Computed values

r2SCAN+rVV10 run on a free-standing (111) film of 5 cation layers cut from polar orthorhombic (Pca21) HfO2, polar axis c, at +1.5% biaxial strain, with 1 × (OH⁻ added on the positive face and H⁺ added on the negative face) per 46 Å² cell (remark: not checked against measurements) finished: specific surface energy (mean of both faces, relative to the equally strained crystal and free H2O at 0 K) = 1.37 J m⁻², energy relative to the bulk monoclinic (P21/c) phase without strain and free H2O at 0 K = 458.2 meV per cation, total energy of the uncleaved crystal at matching strain relative to that of undeformed monoclinic bulk (space group P21/c) = 63.2 meV per cation, E(products) − E(reactants) per pair of charges put on the faces when the bare slab takes up H2O = -2.443 eV